{"formula": "Zn4CoFe2GaSn4N12", "sg": "C2, no. 5", "xc": "r2SCAN", "remark": "the magnetic order is undecided", "largest atomic moment [μB]": 3.48, "magnetisation [T]": 0.23, "lead of parallel spins over the best other order [meV per magnetic atom]": -279}
{"formula": "Fe4Al3", "sg": "I4/mmm", "xc": "r2SCAN", "largest atomic moment [μB]": 2.69, "magnetisation [T]": 0.00, "size of the spin polarisation at Fermi level [%]": 0.00, "lead of parallel spins over the best other order [meV per magnetic atom]": -14}